Calculated properties

Calculations on Nb2TaMo3W3 (Cm) with HISS (remark: doubtful: it includes the strain energy of another functional's geometry) yield a mixing enthalpy with respect to C2/m Nb2TaW6 and C2/m Nb2TaMo6 of -4.733 meV atom⁻¹.